First-principles data

| Compound | Space group | Theory | Result | measured |
|---|---|---|---|---|
| CrVO4-type TiPO4 | - | r2SCAN+U and HSE06 | electronic permittivity 3.30; ionic permittivity 5.59; refractive index 1.82; birefringence 0.095; reflectance below the gap 0.084; electronic polarisability 7.00 Å³ per formula unit | - |
| orthorhombic TlMnCl3 | #62 | HSE06 | electronic permittivity 3.70; refractive index 1.92; birefringence 0.010; reflectance below the gap 0.100; electronic polarisability 14.3 Å³ per formula unit | TlMnCl3 (G0, cubic perovskite, Pm-3m): refractive index = 1.9459 (at 577 nm, 337 K) |
| P2TeO7 | P-1 | r2SCAN | electronic permittivity 3.12; ionic permittivity 7.82; refractive index 1.77; birefringence 0.166; reflectance below the gap 0.077; electronic polarisability 13.4 Å³ per formula unit | - |
| monoclinic Sr2CaMgSe4 | #10 | r2SCAN and r2SCAN+rVV10 | electronic permittivity 5.15; ionic permittivity 8.09; refractive index 2.27; birefringence 0.009; reflectance below the gap 0.151; electronic polarisability 29.5 Å³ per formula unit | - |